First-principles data

compound  system  functional  remark  Pt 4f7/2 binding energy (referenced to the Fermi level, calibrated to one measured line) [eV]  ΔEB(Pt 4f7/2) relative to the substrate line [eV]  initial-state component of the Pt 4f7/2 binding energy shift with respect to the substrate line [eV]  Pt 4f7/2 XPS shift due to final-state effects, measured from the substrate's own peak [eV]
clean Pt(111)  surface Pt atom (bonded to H and 9 Pt, and to Si of the adsorbate; 0.1 Å above the adsorbate-free surface's top heavy atom; one of 2 alike) beside reacted SiH4 (split into SiH (on Pt) and 3 × H (on Pt)), adsorbate coverage of 0.94 per nm²  r2SCAN ΔSCF on r2SCAN+rVV10 geometries  its lab check passed, but had no case like this; other products may be lower  71.61  0.55  0.06  0.49